Formula, System, Method, Remark, Result
O vacancy in low-density a-InGaZnO4 (density 5.53 g/cm³), "168-atom model no. 1, EF = E_CBM, chemical potential from ½O2", DD-PBE0, a learned potential made the glass; not checked against measurements, formation energy at the most stable site (charge +2) 3.40 eV; formation energy at the most stable site (charge 0) 2.64 eV
interstitial H in amorphous Ga-Zn oxide (Ga:Zn = 1:5), "150-atom sample no. 1, Fermi level at the conduction band minimum, against ½H2", HISS, a learned potential made the glass; not checked against measurements; includes a lasting rearrangement of the glass, "formation energy at the most stable site (charge -1, as a hydroxyl beside two trapped electrons) -0.53 eV"
"H_i defect in amorphous In-Ga-Zn oxide, cation ratio In:Ga:Zn = 3:2:1", "174-atom model no. 5, EF = E_CBM, chemical potential from ½H2", HSE06 (relaxed in HSE06), a learned potential made the glass; not checked against measurements; includes a lasting rearrangement of the glass, "formation energy at the most stable site (charge -1, as a hydroxyl beside two trapped electrons) 0.11 eV"
oxygen vacancy in amorphous In–Zn–O (In:Zn = 2:1), "168-atom model no. 2, EF = E_CBM, chemical potential from ½O2", DFT-HSE06, a learned potential made the glass; not checked against measurements; the neutral vacancy may ionise in a larger cell, formation energy at the most stable site (charge 0) 2.44 eV
an O vacancy in amorphous In-Zn oxide (In:Zn = 1:1), "162-atom sample no. 3, Fermi level at the conduction band minimum, against ½O2", HSE06 (relaxed in HSE06), a learned potential made the glass; not checked against measurements, formation energy at the most stable site (charge +2) 1.34 eV; formation energy at the most stable site (charge 0) 2.58 eV
V_O in amorphous In-Ga-Zn-O (In:Ga:Zn = 1:2:1 at. ratio), "171-atom model no. 8, EF = E_CBM, chemical potential from ½O2", DFT-r2SCAN, a learned potential made the glass; not checked against measurements, formation energy at the most stable site (charge 0) 2.69 eV
"H_i defect in amorphous In-Ga-Zn oxide, cation ratio In:Ga:Zn = 10:1:1", "177-atom model no. 2, EF = E_CBM, chemical potential from ½H2", DFT-HSE06, a learned potential made the glass; not checked against measurements; includes a lasting rearrangement of the glass, "formation energy at the most stable site (charge -1, as a hydroxyl beside two trapped electrons) 0.79 eV"
"H_i defect in amorphous In-Ga-Zn oxide, cation ratio In:Ga:Zn = 2:3:1", "174-atom model no. 3, EF = E_CBM, chemical potential from ½H2", DFT-HSE06, a learned potential made the glass; not checked against measurements, "formation energy at the most stable site (charge +1) -0.78 eV; formation energy at the most stable site (charge -1, counting only the hydride at -1) 0.56 eV"
"H_i defect in amorphous In-Ga-Zn oxide, cation ratio In:Ga:Zn = 5:1:3", "168-atom model no. 3, EF = E_CBM, chemical potential from ½H2", DFT-HSE06, a learned potential made the glass; not checked against measurements; the trap may ionise in a larger cell; includes a lasting rearrangement of the glass, "formation energy at the most stable site (charge -1, as a hydroxyl beside two trapped electrons) 0.73 eV"
oxygen vacancy in amorphous In–Ga–O (In:Ga = 2:1), "180-atom model no. 8, EF = E_CBM, chemical potential from ½O2", HSE06 (relaxed in HSE06), a learned potential made the glass; not checked against measurements, formation energy at the most stable site (charge +2) 1.02 eV; formation energy at the most stable site (charge 0) 2.20 eV
an O vacancy in amorphous In-Ga-Zn oxide (In:Ga:Zn = 1:1:2), "162-atom sample no. 1, Fermi level at the conduction band minimum, against ½O2", HSE06 (relaxed in HSE06), a learned potential made the glass; not checked against measurements; corrected for the glass's own relaxation, formation energy at the most stable site (charge +2) 2.42 eV
"H_i defect in amorphous In-Ga-Zn oxide, cation ratio In:Ga:Zn = 2:1:1", "171-atom model no. 5, EF = E_CBM, chemical potential from ½H2", DFT-r2SCAN, a learned potential made the glass; not checked against measurements, "formation energy at the most stable site (charge +1) -1.59 eV; formation energy at the most stable site (charge -1, counting only the hydride at -1) 0.95 eV"